DFT results

Calculations on HfTiO4 (space group I-4m2) (-1.6% biaxial strain in the (001) plane) with revPBE yield a computed electronic band gap of 2.34 eV. When HfTiO4 (orthorhombic, Pbcn) is measured, the optical gap is 3.42 eV (film, annealed, indirect allowed transition, XPS Hf:Ti 0.38:0.62, optical absorption).

Calculations on Bi2Se (space group P-3m1) with r2SCAN+D3(BJ)-ATM+SOC yield a computed electronic band gap of 0.00 eV.

With GW (G0W0@PBE), we obtain for YAl<sub>3</sub>N<sub>4</sub> (space group Cmmm) (-1.5% (001) biaxial strain) a computed electronic band gap of 2.55 eV.

Calculations on HfTiSi<sub>8</sub>C<sub>10</sub> (space group Cm) with LAK yield a computed electronic band gap of 1.59 eV.

Calculations on Sr2LaRuO6 (space group R-3, no. 148) with PBE0@PBE yield a computed electronic band gap of 3.06 eV.

Calculations on InGaPAs (space group C2) (C2 ordering) with HSE06@PBE yield a computed electronic band gap of 0.79 eV.

With r2SCAN, we obtain for fluorite-type scandium dihydride (+2% (001) biaxial strain) a computed electronic band gap of 0.00 eV.

Calculations on Hf<sub>3</sub>Si<sub>3</sub>N<sub>8</sub> (space group R3) with BLYP yield a computed electronic band gap of 2.85 eV.

With PBEsol, we obtain for Ga<sub>2</sub>Al<sub>3</sub>P<sub>5</sub> (space group C2) a computed electronic band gap of 1.47 eV.

Calculations on KNaH<sub>2</sub>Te<sub>2</sub> (space group Pm) (uniaxial strain ε = +2.4% along [010]) with GW (G0W0@PBE) yield a computed electronic band gap of 3.74 eV.

With r2SCAN, we obtain for hafnium mononitride (HfN) (space group P6<sub>3</sub>/mmc) (uniaxial strain ε = +1.2% along [0001]) a computed electronic band gap of 0.00 eV. In the lab, unstrained HfN (Fm-3m) shows a band gap of 0 eV (a metal, no gap).

With LDA, we obtain for SnSi<sub>2</sub>O<sub>6</sub> (space group C222) (-0.8% (001) biaxial strain) a computed electronic band gap of 3.14 eV.